Computed values

Crystal  Case  Functional  Remark  Result
alpha-cristobalite SiO2 (101) surface carrying 4.9 × 10¹⁴ single silanols/cm²  band of the O-H stretch of hydrogen-bonded OH bonded to Si (one mode per cell) at the reacting site after the step In-O-H* + HfCl4 → In-O-HfCl3* + HCl (earlier: InMe3 binds at O-H and loses Me as CH4, then H2O replaces the grafted group's Me with OH, releasing CH4 (twice)), 1.6 nm² cell  rev-vdW-DF2  not checked against measurements; the product may have lower forms  I_IR per cell (E ⊥ surface) 220 km/mol
Cu atom replacing Ni at the coincident-lattice interface between orthorhombic Pnma NiSi(010) and TaN(0001) of WC structure type with Ta termination  one solute atom per 1.42 nm², matched at 5:19 surface cells, rotated by 7.4°, TaN strained by 3.5% and -3%  RPBE  not checked against measurements; an idealized interface, with no sites tried inside the TaN  segregation energy at the most stable site, relative to a substitutional site in bulk NiSi (negative = favorable segregation) -0.64 eV